1. bare TiN(100), reaction C2H5* + H2 → C2H6 + H* at a full inhibitor layer of iodoethane (bound by EtI → C2H5* + I*; 1.7 per nm²), 1.78 nm² cell, gas at 10 Pa: transition-state theory on optB88-vdW//r2SCAN+rVV10 (remark: r2SCAN+rVV10 missed its lab check on layers' densities and losses) Arrhenius activation energy of the reaction from the adsorbed state (250 °C) 0.69 eV, log10 of the rate constant of the reaction from the adsorbed state in s⁻¹ (250 °C) 5.3, log10 of the reverse rate constant in s⁻¹ (250 °C) 3.1, Arrhenius activation energy of desorption of the gaseous product (250 °C) 0.46 eV, log10 of the rate constant of desorption of the gaseous product in s⁻¹ (250 °C) 11.0, log10 of the reaction probability per collision (250 °C) -8.2
2. amorphous SiO₂ film surface with an areal OH density of 4.1/nm², reaction [C6H5O3P]H* + MoO2Cl2 → [C6H5O3P]MoO2Cl* + HCl at a full inhibitor layer of phenylphosphonic acid (bound by PhPO3H2 + OH* → PC6H6O3* + H2O; 3.4 per nm²), less one molecule per cell,, 1.45 nm² cell, gas at 10 Pa: transition-state theory on r2SCAN+rVV10 (remark: not checked against measurements; one patch of a glass that a learned potential made; the slab has a lower form; with estimated vibrations) Arrhenius activation energy of the reaction from the adsorbed state (400 °C) 1.05 eV, log10 of the prefactor of the reaction from the adsorbed state in s⁻¹ (400 °C) 13.2, log10 of the rate constant of the reaction from the adsorbed state in s⁻¹ (400 °C) 5.4, log10 of the reaction probability per collision (400 °C) -2.6
3. clean W(110), reaction MoCl5 → MoCl5* (between the inhibitors) at a full inhibitor layer of 1-octanethiol (bound by OctSH → C8H17S* + ½ H2; 6.1 per nm²), less one molecule per cell,, 1.48 nm² cell, gas at 10 Pa: transition-state theory on rev-vdW-DF2//r2SCAN+rVV10 (remark: not checked against measurements; from a constrained structure, not a true saddle; the adsorbed precursor is ionized, so this holds only at about one per cell; the inhibitors move aside, over an unknown barrier; the top may be a constrained point on the way into the layer; with estimated vibrations) Arrhenius activation energy of the reaction from the adsorbed state (400 °C) 0.86 eV, log10 of the rate constant of the reaction from the adsorbed state in s⁻¹ (400 °C) 5.7
4. bare Cu(111), reaction Ru(tmm)(CO)3 → Ru(tmm)(CO)2* + CO* (Ru(tmm)(CO)3 = tricarbonyl(trimethylenemethane)ruthenium) at a full inhibitor layer of (dimethylamino)dimethyl(octyl)silane (bound by SiMe2(nOct)(NMe2) → SiC12H28N* + ½ H2; 1.3 per nm²), less one molecule per cell,, 1.48 nm² cell, gas at 10 Pa: transition-state theory on optB88-vdW//r2SCAN+rVV10 (remark: not checked against measurements; with estimated vibrations) Arrhenius activation energy of the reaction from the adsorbed state (250 °C) 0.54 eV, log10 of the rate constant of the reaction from the adsorbed state in s⁻¹ (250 °C) 7.9, log10 of the reverse rate constant in s⁻¹ (250 °C) 2.4, log10 of the forward rate per site in s⁻¹, ignoring the reverse reaction (250 °C) 0.9
5. bare amorphous HfO2, reaction Ru(tmm)(CO)3 → Ru(tmm)(CO)2* + CO (Ru(tmm)(CO)3 = tricarbonyl(trimethylenemethane)ruthenium) at a full inhibitor layer of aniline (bound by aniline → C6H6N* + H*; 1.7 per nm²), less one molecule per cell,, 1.19 nm² cell, gas at 10 Pa: transition-state theory on optB88-vdW//r2SCAN+rVV10 (remark: not checked against measurements; one patch of a glass that a learned potential made; the reference layer relaxed to a lower form; with estimated vibrations) Arrhenius activation energy of the reaction from the adsorbed state (250 °C) 1.40 eV, log10 of the rate constant of the reaction from the adsorbed state in s⁻¹ (250 °C) -0.4, log10 of the reverse rate constant in s⁻¹ (250 °C) 8.6, Arrhenius activation energy of desorption of the gaseous product (250 °C) 0.38 eV, log10 of the rate constant of desorption of the gaseous product in s⁻¹ (250 °C) 11.3, log10 of the reaction probability per collision (250 °C) -8.1
6. clean Ru(0001), reaction Ru(acac)2(CO)2 → Ru(acac)2(CO)* + CO* (Ru(acac)2(CO)2 = bis(acetylacetonato)dicarbonylruthenium) at a full inhibitor layer of acetylacetone (enol) (bound by Hacac → C5H7O2* + ½ H2; 2.5 per nm²), less one molecule per cell,, 1.57 nm² cell, gas at 10 Pa: transition-state theory on r2SCAN+rVV10 (remark: not checked against measurements; with estimated vibrations) Arrhenius activation energy of the reaction from the adsorbed state (250 °C) 0.46 eV, log10 of the prefactor of the reaction from the adsorbed state in s⁻¹ (250 °C) 13.1, log10 of the rate constant of the reaction from the adsorbed state in s⁻¹ (250 °C) 8.7, log10 of the reverse rate constant in s⁻¹ (250 °C) 11.0, log10 of the forward rate per site in s⁻¹, ignoring the reverse reaction (250 °C) 4.1